Computed values

Calculations on Sb4S3Te2Se [Pm] with PBE+D3(BJ) yield an enthalpy of formation of -0.2 eV per atom.